Simulation summary

1. low-density amorphous structure of InGaZnO4 at 5.53 grams per cubic centimetre, Zn atom (bonded to 4 O; to 5 O without the defect; 3.72 Å from the defect) at interstitial H (charge -1; as a hydroxyl; nearest metals Ga at 2.4 Å, Zn at 2.5 Å, In at 3.1 Å, Ga at 3.4 Å and Zn at 3.6 Å): r²SCAN (remark: not checked against measurements; a learned potential made the glass; metals trap two of the electrons, and in HSE06 such forms are almost never as stable as charge +1; includes a lasting rearrangement of the glass; without the cell's charged background, about 0.2 eV higher per unit of positive charge; with the core hole its sign may differ) initial-state Zn 1s core-level binding energy shift relative to the Zn average in the defect-free film 0.21 eV, initial-state zinc 1s core-electron binding energy minus that of the same atom without the defect 0.38 eV
2. the Si adatom on Ir/Si-terminated MnP-type IrSi(010), ideal cut: RPBE + transition-state theory with r²SCAN vibrations (remark: the same calculation in r2SCAN missed its lab check on pure metals' adatoms; the perfect crystal would probably distort at 0 K; this ideal face wouldn't be stable in equilibrium; the crystal distorts easily, so it may depend on the cell; may not be converged with the cell's size) log10 of the surface mass-transport diffusivity δD (cm³/s) at 100 °C along [100], stoichiometric crystal -29.8, log10 of the surface mass-transport diffusivity δD (cm³/s) at 300 °C along [100], stoichiometric crystal -23.0, log10 of the surface mass-transport diffusivity δD (cm³/s) at 400 °C along [100], stoichiometric crystal -21.2
3. electron-induced fragmentation of gas-phase ScS into S⁺, a neutral scandium atom and 2 outgoing electrons: CCSD(T)//ωB97X-D3(BJ) (remark: not checked against measurements) reaction threshold energy from thermochemistry at 0 K 15.04 eV
4. La/F co-substituted polar orthorhombic ZrO2, La at 3.12% of the cation sublattice and F at 1.56% of the anion sublattice, stress-free, one quasi-random Zr31LaO63F cell, single domain, axis 1 the long one and 3 along the polarization as counted from fluorite: HSE06 (remark: not checked against measurements) C44 87 GPa, C55 77 GPa, C66 115 GPa
5. CCCC* → 2 C2* on Ni/Si-terminated NiSi(111): harmonic transition-state theory on RPBE//rev-vdW-DF2 (remark: the saddle has no imaginary mode on a rigid slab) 200 °C forward rate constant, log10(k/s⁻¹) -2.3, 300 °C forward rate constant, log10(k/s⁻¹) 0.5, 400 °C forward rate constant, log10(k/s⁻¹) 2.5, log10 of the backward rate constant in site⁻¹ s⁻¹ at 300 °C and unit coverages -1.2
6. (-111) surface of monoclinic HfO2, bare at first, then loaded with 5.3 HF per nm², 1.31 nm² cell: r²SCAN+rVV10 (remark: a rebuilt layer, which a real surface needn't reach) mean net atomic charge (Bader) before modification, surface Hf that gains 1 added F neighbours 2.69 e, final-state mean Bader charge of surface hafnium bonded to 1 added F 2.74 e, mean Hf–O back-bond length before modification, for back bonds that stay intact, surface Hf bonded to 1 of the added F 2.153 Å, average backbond length to O after the modification for surface Hf bound to 1 of the added F (intact backbonds only) 2.139 Å
7. lone Rh atom on a substrate-free pristine InSe single layer: HSE06+rVV10 on r²SCAN+rVV10 geometries (remark: the same calculation in r2SCAN+rVV10 missed its lab check) E_b at the lowest-energy site, relative to the free atom (positive = bound) 4.71 eV, transition-state energy for penetration relative to the free atom -2.71 eV
8. breakdown of CCHCH(O)CC already adsorbed on ruthenium (10-15) into CCCHO* and CHC*: rev-vdW-DF2 breaking C–C bond length in the transition state 2.27 Å, modulus of the imaginary harmonic frequency of the transition structure on a rigid slab 377 cm^-1, total net Bader charge of the adsorbed species in the TS geometry -1.60 e, zero-point energy contribution to the forward activation barrier -0.11 eV
9. amorphous Si3N4 surface with 4.3 NH2 and 4.3 NH groups per nm², surface N atom (bonded to 3 H and Si; donating an H bond to N; 0.9 Å below the adsorbate-free surface's top heavy atom) beside reacted MeSO3H (split into CH3O3S (on Si) and H (on N)), coverage 0.86 per nm²: HSE06 ΔSCF on r²SCAN+rVV10 geometries (remark: its lab check passed, but had no case like this; one small patch, and a learned potential made the glass; the surface is metastable, as it has a lower form; other products may be lower) binding energy E_b of the nitrogen 1s level with respect to the vacuum level of the surface without adsorbates (calibrated to one measured line) 405.59 eV, N 1s BE shift from the substrate signal 4.52 eV
10. vacant N site near the interface of SiO2 on Si3N4, 6.2 Å into the amorphous Si3N4 from interface 2, at a site bonded to 3 Si: HSE06 (remark: one site in one model) net spin polarization N↑ − N↓ in charge state -4 1 μ_B, smallest Si-Si interatomic distance across the vacant site (charge state -4) 2.44 Å, largest Hirshfeld atomic magnetic moment, on Si, in charge state -4 0.43 μ_B
11. gaseous PCl2, name: phosphorus dichloride: r²SCAN-D4//ωB97X-D3(BJ) (remark: not checked against measurements) vertical ionization energy 8.80 eV, IE_ad 8.69 eV, vertical electron affinity EA_v 1.17 eV, adiabatic EA 1.42 eV, vertical detachment energy of the anion 1.57 eV
12. Au_5 adsorbed on pristine β-Mo2N(001), lowest flat-lying form: PBEsol r_min(Au-Au) within the cluster 2.81 Å, shortest bond length to surface N 2.58 Å, Bader charge transfer from the cluster to the support (positive when the cluster loses electrons) -2.18 e, net Hirshfeld spin moment of the cluster 0.0 μ_B, cluster–support adhesion energy, E_adh (gas-phase cluster fixed in the adsorbed geometry as reference, positive for binding) 13.25 eV
13. Pt(001)/P4mm-PbTiO3(001)/Pt(001) junction in short circuit, 9 cation planes thick, ending in PbO, fcc Pt strained to fit the film, abrupt single-domain model: PBEsol with a finer k-mesh on r²SCAN+rVV10 geometries (remark: the same calculation in r2SCAN+rVV10 missed its lab check; the film is so thin that its interfaces distort its middle; includes any change in the interface's bonding) ΔΦ_B for electrons (P away from electrode − P toward electrode) 0.26 eV
14. amorphous In-Ga-Zn-O (In:Ga:Zn = 2:2:1), O atom (bonded to 1 In and 3 Ga; to 1 In and 2 Ga without the defect; 3.47 Å from the defect) at interstitial H (charge -1; as a hydroxyl; nearest metals Zn at 2.5 Å, Ga at 2.5 Å, In at 2.7 Å, Ga at 2.8 Å and Ga at 2.8 Å): LAK on r²SCAN geometries (remark: such values missed their lab check; a learned potential made the glass; metals trap two of the electrons, and in HSE06 such forms are almost never as stable as charge +1) ¹⁷O quadrupolar coupling constant C_Q -2.12 MHz
15. acac adsorbed on Al-terminated θ-CuAl2(001) precovered with 10.9 O per nm², 1.83 nm² cell, acac: acetylacetonate: rev-vdW-DF2 (remark: this method missed its lab check on clean surfaces; the surface itself rearranges; the layer rearranges into a higher form than its reference, and a lower one may exist; an adsorbed state may be short-lived; the layer has a lower arrangement that the search missed) energy of formation from CH4(g), H2O(g) and H2(g) 2.39 eV
16. Cu [Fm-3m], Cr on Cu's site at the extrinsic stacking fault on (111): r²SCAN (remark: this method missed its lab check) change in fault energy per 1% of sites, estimated for a dilute random solid solution -0.6 mJ/m²
17. alpha-quartz SiO2 [P3_221, No. 154], complex of an oxygen self-interstitial and an oxygen self-interstitial, charge +1, spin 1/2, about C2 symmetry, nucleus: Si with 4 O at 1.60 to 1.62 Å, 3.59 Å from the atom with the most spin, mean of 2 alike: DD-PBE0 on HSE06 geometries (remark: the isotropic part lacks core polarization) isotropic ²⁹Si hyperfine parameter A_iso 0.28 MHz, ²⁹Si dipolar hyperfine coupling T (A∥ = a_iso + 2T) -0.30 MHz
18. adlayer of iPr-amd on Al/Ni-terminated NiAl(110), 1.64 nm² cell, iPr-amd: N,N'-diisopropylacetamidinate: rev-vdW-DF2 (remark: not checked against measurements) average formation energy per adsorbate at a coverage of 0.6 nm⁻², relative to gas-phase CH4, NH3 and H2 5.40 eV, average formation energy per adsorbate at a coverage of 1.2 nm⁻², relative to gas-phase CH4, NH3 and H2 5.40 eV, average formation energy per adsorbate at a coverage of 1.8 nm⁻², relative to gas-phase CH4, NH3 and H2 5.70 eV
19. O vacancy holding two H in amorphous Ga-Zn oxide (Ga:Zn = 5:1), Fermi level at the conduction band minimum, against ½O2 and ½H2: HSE06 (relaxed in HSE06) (remark: a learned potential made the glass; not checked against measurements) formation energy spread (1σ) over sites at charge +2 0.59 eV, formation energy spread (1σ) over sites at charge 0 0.63 eV
20. orthorhombic Hf0.5Zr0.5O2 between TiN(111) electrodes with 5.6 more O per nm², added O atom (bonded to 6 Ti at 2.12 to 2.25 Å; 1.1 Å into the electrode from the electrode's outer plane that the polarization points towards) at O on N's site (1.1 Å into the electrode from the electrode's outer plane that the polarization points towards) in a stack: LAK ΔSCF on r²SCAN geometries (remark: atoms' shifts narrowly missed their lab check; one small model of the interface; the oxide has a head-to-head domain wall) oxygen 1s photoelectron binding energy E_b below the Fermi level, calibrated to one experimental reference line 532.00 eV
21. the gas-phase dissociative electron attachment e⁻ + BCl2(OiPr) → BCl(OiPr) + Cl⁻: ωB97M-V//ωB97X-D3(BJ) (remark: not checked against measurements) reaction threshold energy from thermochemistry at 0 K 1.65 eV
22. gas-phase dissociation CoCp → Co + Cp: ωB97M-V//ωB97X-D3(BJ) (remark: not checked against measurements; unsure, as CCSD(T) disagrees) bond dissociation energy at 0 K 3.07 eV
23. pristine RuAl(110), C atom (bonded to H and 2 C; one of 2 alike) of intact adsorbed Pt(MeCp)Me3, coverage 1.00 per nm²: r²SCAN+rVV10 (remark: partly dissociated, with a bond stretched by over 18%; at best metastable, as a reacted form is lower) d(C–H) 1.08 Å, length of the shortest carbon–carbon bond 1.37 Å, longest C-C bond distance 1.45 Å, height z (z = 0 at the top heavy atom of the adsorbate-free surface) 3.0 Å
24. the gas-phase ion-pair formation e⁻ + iPrOH → (CH3)2COH⁺ + H⁻ + e⁻, parent molecule: isopropanol: CCSD(T)//ωB97X-D3(BJ) (remark: not checked against measurements) reaction threshold energy from thermochemistry at 0 K 9.44 eV